DFT results

Crystal  Space group  Case  Theory  Remark  Result
CuAlSTe(010) slab  Cc  7.9 Å thick film  N12  -  electron affinity 3.4 eV
tantalum diarsenide(110) slab  I4/mmm  9.6 Å thick film  PBEsol  -  calculated band gap 0.0 eV
Nb4SnC2P(11-20) slab  P-6m2  8.1 Å thick film  HSE06  doubtful: it includes the strain energy of another functional's geometry  surface energy 2.5 J/m²
CsHO(010) slab  Pnma  8.6 Å thick film  HSE06  -  calculated band gap 3.5 eV
Pt3Ag2  P-3m1  -  r2SCAN+SOC  -  density of states within about 0.2 eV of the Fermi level 0.703 states/eV per atom
SrMgZn2F8  Cmmm  -  HISS  -  calculated smallest direct gap 8.447 eV
Cd3SnSe4(100) slab  I-42m  9.4 Å thick film  N12  -  electron affinity 4.8 eV
titanium monotelluride(010) slab  Pnma  11.0 Å thick film  PET-MAD-S 1.6 (machine-learned potential)  -  surface energy 0.8 J/m²